Simulation summary

- ThLaTeBr5 (Pm): hybrid DFT (HSE06) computed band gap 2.85 eV
- SrNi2O5 (P-1), no spin: r2SCAN+rVV10 volume 11.9 Å³ per atom
- tolbachite (CuCl2): r2SCAN+D4 magnetic moment 0.00 μB per atom
- La2PtH4O2 (Fmmm): DFT (r2SCAN) magnetic moment 0.00 μB per atom